Computed values

According to r²SCAN+rVV10, ZrSiSe (P4/nmm) has a ΔE_f of -1.24 eV/atom.
According to r²SCAN+rVV10, BaSbO2Cl (Cmcm) has a ΔE_f of -2.39 eV/atom.
According to r2SCAN, the (100) surface of TlAlSiS4 (I222) has an ionisation potential from a semi-local functional of 6.57 eV and an EA (semi-local DFT) of 2.80 eV.
At the PBE level, KPt2 (P6/mmm) shows a calculated band gap of 0.00 eV.
At the HSE06 level, chalcopyrite LiGaTe2 (I-42d) shows a calculated direct gap E_g^dir of 2.64 eV. Experimentally, it has a band gap of 2.31 eV (chalcopyrite).
At the PBE level, YZrOs4 (P-3m1) shows a volume of 17.5 Å³ per atom.
According to r2SCAN, CaGeO3 perovskite (Pnma) has a total magnetic moment per atom of 0.00 μB per atom.
According to r²SCAN, aluminum-doped 4H-SiC with a doping concentration of 10^17.5 cm⁻³, grown at 1950 °C, an anion share of 0.5 and a hydrogen pressure of 10^−1 bar (remark: hydrogen from H2 or its compound with the anion, whichever gives it the lower chemical potential) has a log₁₀ of the free-hole density n_h in cm⁻³ of 17.09, an acceptor level above the valence band maximum of 0.160 eV, a log₁₀ of the concentration of compensating charges in cm⁻³ of 13.42 and a dopant supersaturation of -1.90 eV.
At the PBEsol level, GaN: GaN with 1 O added, and 1 Ga and 1 N removed, in charge state −1, structure 98d5ac shows a ΔE vs. initial structure of -1.26 eV.
According to r2SCAN, a (1 0 0) slab of Th (Im-3m) has a vacuum work function of 2.94 eV. In experiments on Th (fcc (α-Th), Fm-3m), the work function is 3.4 eV.
According to PBEsol, Ba5Pd4As4 (Immm) has a volume of 26.8 Å³ per atom.
According to r2SCAN, Ni4Al3Si5 (R3m) has a volume of 13.5 Å³ per atom.
At the r²SCAN level, Al-doped 4H-SiC (N_Al = 10^20.3 cm⁻³, T_growth = 2200 °C, anion share = 1) (remark: in holes, at the solubility limit) shows a log10 of the maximum achievable doping in cm⁻³ of 20.65.
According to r2SCAN, K2Zr11NbTe8 (Amm2) has a total magnetic moment per atom of 0.00 μB per atom.
At the r2SCAN level, Sc3Os3GeSi2 (P-62m) shows a ΔE_f of -0.74 eV/atom.
According to r2SCAN, orthorhombic LaScO3 (Pnma) has a total magnetic moment per atom of 0.00 μB per atom.